A cobalt atom occupying a nickel lattice site (Co_Ni) (next to 4 Fe and 8 Ni) in Ni5Pt4Fe4 [P-1, No. 2] (1 out of 10) was studied in WC, where its near-Fermi-level density of states (DOS, window half-width ≈ 0.4 eV) equals 0.851 states/eV per atom, its spin polarization near the Fermi level equals -48.50 %, its net μ_spin per cell equals 34.1 μB and its highest spin moment of any atom equals 2.991 μB.

Within DFT-r2SCAN, a boron atom occupying a carbon lattice site (B_C) (site 4 of 8) in MoTa4Si3C8 [P3m1, No. 156] (1 out of 24) is found to have a near-Fermi-level density of states (DOS, window half-width ≈ 0.4 eV) of 0.389 states/eV per atom.